DFT results

At the r2SCAN meta-GGA level, orthorhombic Sc5SbS4 (space group Immm, #71) shows a ΔEf of -1.84 eV per atom.
According to r2SCAN+rVV10, Ba3Ta2S7 (space group Cmmm) has a ΔEf of -1.80 eV per atom.
At the r2SCAN meta-GGA level, a substitutionally disordered alloy of (Ga0.625As0.375)2O3 (space group C2/m, #12) (remark: The cell didn't keep the structure that is given, since its atoms moved up to 1.5 Å from their sites, so its values are those of a distorted form) shows a ΔEf of -1.62 eV per atom.
At the r2SCAN+rVV10 level, monoclinic AgBi6S9 (space group C2/m, #12) shows a ΔEf of -0.38 eV per atom.
According to r2SCAN+rVV10, a substitutionally disordered alloy of CdSn0.733Si0.267P2 (space group I-42d, #122) has a ΔEf of -0.18 eV per atom.
At the r2SCAN meta-GGA level, a substitutionally disordered alloy of (W0.25Ni0.75)2B (space group I4/mcm, #140) shows a ΔEf of -0.16 eV per atom.
At the r2SCAN meta-GGA level, orthorhombic SrSi2O5 (space group Cmce, #64) shows a ΔEf of -3.06 eV per atom.
According to r2SCAN meta-GGA, a random alloy of Ta0.5W0.5B (space group Cmcm) has a ΔEf of -0.63 eV per atom.
At the r2SCAN meta-GGA level, a substitutionally disordered alloy of Zr3.75Sc1.25Si3 (space group P6_3/mcm, #193) shows a ΔEf of -0.84 eV per atom.
At the r2SCAN meta-GGA level, rhombohedral La3YO6 (space group R-3, #148) shows a ΔEf of -3.73 eV per atom.
According to r2SCAN meta-GGA, a substitutionally disordered alloy of Lu0.75Sc0.25VO4 (space group I4_1/amd, #141) has a ΔEf of -3.22 eV per atom.
At the r2SCAN+U level, a substitutionally disordered alloy of Mg(V0.75Cr0.25)2O4 (space group I4_1/a, #88) shows a ΔEf of -2.68 eV per atom.
According to r2SCAN meta-GGA, a substitutionally disordered alloy of (Sc0.25Gd0.75)2O3 (space group Ia-3, #206) has a ΔEf of -3.72 eV per atom.
At the r2SCAN+rVV10 level, a substitutionally disordered alloy of AgIn0.625Ga0.375Se2 (space group I-42d, #122) shows a ΔEf of -0.50 eV per atom.
At the r2SCAN+rVV10 level, a substitutionally disordered alloy of CdMgTe (Cd content 48.6%) (space group F-43m, #216) shows a ΔEf of -0.78 eV per atom.
According to r2SCAN+rVV10, a substitutionally disordered alloy of InGaSe (In content 10.4%) (space group P6_3/mmc, #194) has a ΔEf of -0.67 eV per atom.
According to r2SCAN meta-GGA, a substitutionally disordered alloy of NiAlGa (Ga content 50%) (space group Pm-3m, #221) has a ΔEf of -0.52 eV per atom.
According to r2SCAN meta-GGA, cubic NpAl2 (space group Fd-3m, #227) has a ΔEf of -0.44 eV per atom.
According to r2SCAN+rVV10, a substitutionally disordered alloy of In0.75Ga6.25Te10 (space group R32, #155) has a ΔEf of -0.39 eV per atom.
According to r2SCAN+rVV10, a substitutionally disordered alloy of Hf0.762Cr0.238Se2 (space group P-3m1, #164) has a ΔEf of -1.31 eV per atom.
At the r2SCAN+rVV10 level, Mg4TeSe3 (space group R3m) shows a ΔEf of -1.32 eV per atom.
At the r2SCAN meta-GGA level, cubic Lu2Ru2O7 (space group Fd-3m, #227) shows a ΔEf of -2.42 eV per atom.
At the r2SCAN meta-GGA level, a substitutionally disordered alloy of Sr4Hf1.143Ti1.857O10 (space group I4/mmm, #139) shows a ΔEf of -3.46 eV per atom.
According to r2SCAN meta-GGA, stannite Cu2HgSnS4 has a ΔEf of -0.39 eV per atom.
According to r2SCAN+rVV10, monoclinic PdTiTe4 (space group P2/m, #10) has a ΔEf of -0.51 eV per atom.
At the r2SCAN meta-GGA level, a random alloy of Sc0.75Bi0.25VO4 (space group I41/amd) shows a ΔEf of -2.87 eV per atom.
According to r2SCAN+rVV10, TiTa2S6 (space group C2/m) has a ΔEf of -1.30 eV per atom.
At the r2SCAN meta-GGA level, a substitutionally disordered alloy of ScMn0.5Ag0.5Ge (space group P-62m, #189) shows a ΔEf of -0.63 eV per atom.
According to r2SCAN meta-GGA, monoclinic AgPdZr2F11 (space group C2/m, #12) has a ΔEf of -3.13 eV per atom.
According to r2SCAN meta-GGA, a substitutionally disordered alloy of Sr2Ru0.267Rh0.733O4 (space group I4/mmm, #139) has a ΔEf of -2.27 eV per atom.
At the r2SCAN+rVV10 level, Bi3SeCl7 (space group P3m1) shows a ΔEf of -1.08 eV per atom.
According to r2SCAN+rVV10, HfTe (space group P4/nmm) has a ΔEf of -0.80 eV per atom.